| crystal | space group | system | functional | remark | result |
|---|---|---|---|---|---|
| transfer of the cyclo-C(CH2)CHCHCHCH ligand from the Rh adatom of Rh(cyclo-C(CH2)CHCHCHCH)* to the Rh(211) surface | - | - | rev-vdW-DF2 | this method puts whole depositions too far uphill | energy change of the surface reaction, each species adsorbed on its own 0.16 eV |
| Co | P63/mmc, no. 194 | brittle cleavage on a (0001) plane containing an interstitial hydrogen layer, 19.12 H per nm² or 1 per primitive cell of the plane, neutral cell, cut between atomic planes 1.98 Å apart, with H on the relaxed surface after cleaving | PBEsol | - | net Bader charge of hydrogen -0.22 e; closest H-Co contact 1.692 Å; vertical position of H with respect to the outermost host atom (positive outward) 0.92 Å; local magnetic moment on H 0.02 μ_B |